DFT results

crystal & space group & system & theory & substitution energy E$_{sub}$ [eV] \\
\hline
tetragonal ZrPt$_2$Ag & I4/mmm & Cu$_{\mathrm{Pt}}$ defect, 1 out of 16 & HSE06 & 1.6 \\